gas-phase reaction Al(CH3CH(CH2)CH3)F2 → Al(CH3CH(CH2)CH3)F + F by ωB97M-V//PBE0-D3(BJ) (remark: not checked against measurements) -> reaction enthalpy ΔrH at T = 298 K 663.0 kJ mol⁻¹
rutile TiO2 with 1 Sn for Ti in 8 formula units, (001) film at -2% biaxial strain, space group Immm, the ideal rutile cell's axes a ≤ b by r²SCAN+rVV10 (remark: not checked against measurements; functionals give different space groups) -> unit-cell dimension a 4.518 Å, unit cell parameter b 4.518 Å, lattice constant c 3.024 Å, formula unit volume Vfu 30.86 Å^3, largest deviation of α, β or γ from 90° 0.1 degrees
Si(100)-(2×1):H with H–Si–Si–H dimers, In atom (bonded to H and 3 Cl) of intact adsorbed InCl3, coverage = 0.85/nm2 by HSE06 ΔSCF on r²SCAN+rVV10 geometries (remark: its lab check passed, but had no case like this; its calibration, in a metal, may not carry over; at best metastable, as a reacted form is lower; less sure, as electrons probably drifted into a level that the hole pulls down) -> binding energy Eb of the indium 3d5/2 level with respect to the vacuum level of the surface without adsorbates (calibrated to one measured line) 450.61 eV
gas-phase EI fragmentation pathway Sc(OH)2 + e⁻ → [Sc(OH)]⁺ + OH + 2e⁻ by ωB97M-V//ωB97X-D3(BJ) (remark: not checked against measurements; unsure, as CCSD(T) disagrees) -> thermodynamic threshold (T = 0 K) 11.22 eV
the gas-phase ligand exchange MoF6 + AlCl3 → MoClF5 + AlCl2F by PW6B95-D3(BJ)//ωB97X-D3(BJ) (remark: not checked against measurements) -> TS enthalpy at 298 K relative to separated reactants (singlet pathway, step 2 of 2) -8.3 kJ mol⁻¹
(101)-oriented α-cristobalite SiO2 with single ≡Si–OH groups at a surface concentration of 4.9 nm⁻², reaction O-H* + SiMe3(NMe2) → O-SiMe3* + HNMe2 (SiMe3(NMe2) = (dimethylamino)trimethylsilane), lateral cell area: 1.63 nm² by r²SCAN+rVV10 (remark: not checked against measurements) -> ΔE_rxn (separated reactants → adsorbed products) -1.23 eV, overall energy change of reaction from isolated reactants to isolated products -0.92 eV, energy of desorption of the volatile product 0.31 eV
a-SiC:H (42 at.% H, Si40C44H60), one H2 molecule, at the critical doorway of a single cell, a ring made of 11 Si and 11 C, centred 1.59 Å from the nearest atom in the unperturbed glass structure, closest approach (H–H) of 1.66 Å by PBE0-D3(BJ) on r²SCAN+rVV10 geometries (remark: not checked against measurements; the glass is a bond-switching model) -> permeation energy barrier ΔE_perm (top of the easiest pathway through the glass, with the free gas as zero) 0.62 eV, diffusion activation energy ED (maximum along the most favourable pathway through the glass, measured from the most stable site) 0.76 eV
SiI4 adsorbed on Co/Si-terminated CoSi(100) by detailed balance with unit sticking on optB88-vdW//rev-vdW-DF2 (remark: the same calculation in rev-vdW-DF2 missed its lab check on binding energies; an adsorbate has partly split) -> log10 of the desorption rate constant in s⁻¹ at 200 °C -19.7, log10 of the desorption rate constant in s⁻¹ at 300 °C -13.4, log10 of the desorption rate constant in s⁻¹ at 400 °C -9.0
Al(CH3CH(CH3)O)I2* → Al(CH3CH(CH3)O)I* + I* on the Al-terminated Al3Ti(110) surface by harmonic transition-state theory on rev-vdW-DF2 (remark: this method missed its lab check on barriers) -> 200 °C forward rate constant, log10(k/s⁻¹) 11.1, 300 °C forward rate constant, log10(k/s⁻¹) 11.3, 400 °C forward rate constant, log10(k/s⁻¹) 11.5, log10 of the backward rate constant in site⁻¹ s⁻¹ at 300 °C and unit coverages 12.6, log10 of the reactive uptake coefficient per gas-surface collision at T = 300 °C 0.0
cubic Y2O3 (space group Ia-3, No. 206), Al atom occupying an Y lattice site next to an Y vacancy defect (Al_Y–Vac_Y), charge state -3, C1 symmetry by RPBE at r²SCAN's lattice -> mean separation of the defect's aluminum atom from 2 neighbouring oxygen atoms 1.809 Å
amorphous oxide of In and Ga in the atomic ratio 1:1, In atom (neighbours O at 2.14, 2.15, 2.16, 2.18, 2.18 and 2.24 Å; nearest metal Ga at 3.04 Å; 4.72 Å from the defect) at an O vacancy (charge +1; the missing O was bonded to 2 In and 1 Ga; nearest metals Ga at 1.7 Å, In at 1.9 Å, In at 2.7 Å, Ga at 3.1 Å and Ga at 3.2 Å) by LAK on r²SCAN geometries (remark: a learned potential made the glass; this form is never the stable one in HSE06) -> s-orbital spin population in the atom's PAW sphere 0.002 electrons, p spin population ρp inside the atom's PAW sphere 0.002 electrons, net spin of d character in the atom's projector augmented-wave sphere 0.001 electrons
dissociation step *CH3NCH2CH → *CH3N + *CH2CH on the (111) facet of NiSi terminated by both Ni and Si by rev-vdW-DF2 (remark: not checked against measurements) -> reaction energy E_rxn, non-interacting separate adsorbates -0.58 eV
GaN in the flat-layer P6_3/mmc-type hexagonal structure (planarity imposed), with Li on 2.08% and Zr on 4.17% of cation sites, unstressed, disorder represented by a single Ga45Zr2LiN48 quasirandom cell by r²SCAN (remark: not checked against measurements) -> relative energy with respect to the wurtzite phase 417.4 meV per formula unit
Li2MgIn (space group Fm-3m) by PBEsol + Boltzmann transport (remark: the same calculation in r2SCAN missed its lab check) -> electron mean free path at 295 K, ρλ/ρph 12.6 nm, electronic mean free path at 295 K, weighted by contribution to the current 13.3 nm
NH2/NH3-terminated AlN(0001), with NH2 on 3/4 and NH3 on 1/4 of the topmost Al atoms, methoxo(methyl)bis(methylcyclopentadienyl)hafnium adsorbed, lateral cell area: 1.00 nm² by optB88-vdW//r²SCAN+rVV10 (remark: not checked against measurements; the polar slab has an unscreened field) -> molecular E_ads, negative for exothermic adsorption -1.04 eV
Ge, interstitial Al (Al_i), N_defect = 1e20 cm^-3, charge state +1, free-carrier scattering omitted by PBEsol (partly with r²SCAN force constants) + T-matrix and Boltzmann transport (remark: the same calculation in r2SCAN missed its lab check on dopants that give free carriers; from a small supercell, whose images affect the defect strongly; the host's gap nearly or wholly closes in this functional) -> mean phonon scattering rate at 0.5 THz due solely to defect-induced IFC changes 0.032 ns⁻¹, mean phonon scattering rate at 1 THz due solely to defect-induced IFC changes 0.51 ns⁻¹, mean phonon scattering rate at 1.5 THz due solely to defect-induced IFC changes 9.6 ns⁻¹, mean phonon scattering rate at 2 THz due solely to defect-induced IFC changes 35 ns⁻¹, mean phonon scattering rate at 3 THz due solely to defect-induced IFC changes 41 ns⁻¹, mean phonon scattering rate at 4 THz due solely to defect-induced IFC changes 150 ns⁻¹
amorphous InGaZnO4 quenched at 3 K/ps, Ga atom (bonded to 5 O; 3.91 Å from the defect) at an O vacancy holding one H (charge +1; as H on metal; the missing O was bonded to 1 In, 1 Ga and 2 Zn; nearest metals Ga at 1.9 Å, Zn at 2.1 Å, Zn at 2.5 Å, In at 2.6 Å and Ga at 3.5 Å) by LAK on r²SCAN geometries (remark: such values missed their lab check; a learned potential made the glass) -> ⁷¹Ga quadrupole coupling C_Q (eQV_zz/h) 18.7 MHz
Mo(Re) Σ3 (112)/[1-10] symmetric tilt grain boundary, bcc Mo host with Re at the boundary, 1 solute atom per 0.73 nm² by PBEsol (remark: only its sign in r2SCAN was checked against measurements) -> Rice-Wang embrittlement energy per solute atom, signed negative for embrittlers and positive for cohesion enhancers, solute at its lowest-energy site on either fracture surface 0.10 eV
CCH2CH2CO adsorbed on Ru(0001) by r²SCAN+rVV10//rev-vdW-DF2 (remark: the same calculation in rev-vdW-DF2 missed its lab check) -> reaction energy to form it from the gases CH4, H2O and H2 3.20 eV
AlMe2Cl adsorbed on bare Al(111), coverage 0.91 per nm², intact by vdW-DF2 -> shortest bond from adsorbate Cl to surface Al 2.46 Å
substitutional O at the Ti site 4.7 Å below the Si-terminated C54-TiSi2(111) surface, shortest axis a, longest axis c, oxygen relaxes out of the lattice site by r²SCAN+rVV10 on rescaled rev-vdW-DF2 geometries (remark: the same calculation in rev-vdW-DF2 missed its lab check on pure metals; the clean surface is partly reconstructed) -> formation energy of substitutional O on the Ti site relative to H2O(g) − H2(g) and Ti(s) 3.60 eV
BN (space group F-43m), interstitial As, charge +3, no free-carrier scattering by HSE06 (partly with r²SCAN force constants) + T-matrix and Boltzmann transport (remark: the same calculation in r2SCAN missed its lab check on dopants that give free carriers; the defect's scattering is probably a little low) -> κL at 300 K with 1 × 10¹⁷ defects/cm³ 897 W/(m K), κph (T = 300 K, n_def = 1 × 10¹⁸ cm⁻³) 837 W/(m K), lattice thermal conductivity at 300 K for a defect concentration of 1 × 10¹⁹ cm⁻³ 586 W/(m K), κL at 300 K with 1 × 10²⁰ defects/cm³ 240 W/(m K)
indium- and tantalum-codoped Hf0.5Zr0.5O2, space group Pbcn (No. 60), cation-site fractions 12.5% In and 12.5% Ta, unstressed, disorder represented by a single Hf12Zr12In4Ta4O64 quasirandom cell by r²SCAN (remark: not checked against measurements) -> relative energy with respect to the ferroelectric Pca2_1 phase -2.5 meV per formula unit
free pair of neutral calcium and titanium atoms, lowest-energy state found, ratio of the interatomic potential to the unscreened nuclear repulsion by scalar-relativistic r²SCAN (remark: not checked against measurements; r2SCAN's free Ti atom has a configuration that isn't the lowest in CCSD(T)) -> ratio of the interatomic potential to the unscreened nuclear Coulomb repulsion at 1.4 Å 0.00331, ratio of the interatomic potential to the unscreened nuclear Coulomb repulsion at 1.5 Å 0.00229, ratio of the interatomic potential to the unscreened nuclear Coulomb repulsion at 1.6 Å 0.00158, ratio of the interatomic potential to the unscreened nuclear Coulomb repulsion at 1.8 Å 0.000692, ratio of the interatomic potential to the unscreened nuclear Coulomb repulsion at 2 Å 0.000245, ratio of the interatomic potential to the unscreened nuclear Coulomb repulsion at 2.2 Å -4.52e-06
free pair of neutral carbon and rhodium atoms, lowest-energy electronic solution found, vs. two non-interacting atoms by scalar-relativistic LDA (remark: not checked against measurements) -> pair interaction energy at an interatomic distance of 0.45 Å 746.0 eV, pair interaction energy at an interatomic distance of 0.5 Å 553.0 eV, pair interaction energy at an interatomic distance of 0.6 Å 312.9 eV, pair interaction energy at an interatomic distance of 0.7 Å 172.6 eV, pair interaction energy at an interatomic distance of 0.8 Å 92.04 eV, pair interaction energy at an interatomic distance of 0.9 Å 47.32 eV
shorted ferroelectric capacitor whose RuO2(101) electrodes meet the P4mm PbZr0.5Ti0.5O3(001) film with their O planes, 11 cation planes thick, ending in PbO, ordered alloy, rutile RuO2 strained to fit the film, single domain by LDA on r²SCAN+rVV10 geometries (remark: not checked against measurements; the electrode is strained by up to 5.5%; an interface reacted) -> Ez in the film (+z along the out-of-plane polarization) -3.4 MV/cm
gas-phase reaction SeH2 + NH3 → SeH(NH2) + H2 by PBE0-D3(BJ) -> magnitude of the imaginary frequency at the transition state 1159 cm⁻¹, RTS(N-H) for bond breaking 1.138 Å, RTS(Se-H) for bond breaking 2.032 Å, length of the incipient H-H bond at the saddle point 1.263 Å, Se-N distance of the forming bond at the TS 1.953 Å
Al3Sc (space group Pm-3m), Ni on Sc's site at the coherent twin boundary on (111), a mirror twin, relative to its site in the bulk by r²SCAN (VASP) (remark: not checked against measurements; the reference site may not be converged; a lower structure may be missing) -> relative energy of the site adjacent to 12 aluminum atoms at a distance of 0.0 Å from the middle of the fault -0.158 eV, relative energy of the site adjacent to 12 aluminum atoms at a distance of 2.3 Å from the middle of the fault -0.197 eV, relative energy of the site adjacent to 12 aluminum atoms at a distance of 4.7 Å from the middle of the fault 0.034 eV
dissociation of SiFCl3 into SiFCl2 and Cl in the gas phase by r²SCAN-D4//ωB97X-D3(BJ) (remark: not checked against measurements) -> bond dissociation energy D_0 4.68 eV
interstitial O2 molecule in a-InZnO with In:Zn = 1:3, at a site beside a void where it rests at charge 0 as a triplet O2 molecule, with O bonded to Zn at 2.23 Å, and O bonded to In at 2.48 Å by DD-PBE0 (remark: a learned potential made the glass; not checked against measurements, and a related check on crystals missed; one site in one model) -> effective U parameter (correlation energy) 1.05 eV
the gas-phase dissociative electron attachment e⁻ + n-C5H12 → CH3CHCH2CH2CH3⁻ + H, parent molecule: pentane by ωB97M-V//ωB97X-D3(BJ) (remark: not checked against measurements) -> thermodynamic threshold (T = 0 K) 4.30 eV
rock salt Al0.75Sc0.25N with B on 12.5% of the cation sites, stress-free, one quasi-random Al30Sc12B6N48 cell by r²SCAN (remark: not checked against measurements) -> a-axis length 4.198 Å